DFT results

a-InGaO (In:Ga = 3:1), O atom (bonded to 4 In; 2.94 Å from the defect) at an O vacancy (charge 0; the missing O was bonded to 2 In and 2 Ga; nearest metals Ga at 1.8 Å, In at 1.9 Å, Ga at 2.2 Å, In at 2.7 Å and Ga at 3.3 Å) by HSE06 on r2SCAN geometries (remark: such values missed their lab check; a learned potential made the glass; it may ionize in a larger cell) → quadrupole coupling C_Q of ¹⁷O 1.72 MHz
amorphous mixed oxide of indium, gallium and zinc in the atomic proportions 5:1:3, O atom (neighbours In at 2.06 Å (which has 6 O), In at 2.08 Å (5 O), In at 2.09 Å (5 O), In at 2.46 Å (6 O); 3.97 Å from the defect) at interstitial H (charge -1; as H on metal; nearest metals In at 1.8 Å, In at 2.1 Å, Zn at 2.3 Å, In at 3.2 Å and In at 3.3 Å) by LAK on r2SCAN geometries (remark: such values missed their lab check; a learned potential made the glass; usually not the lowest form at this charge; includes a lasting rearrangement of the glass) → quadrupole coupling C_Q of ¹⁷O 3.26 MHz, field-gradient asymmetry η 0.31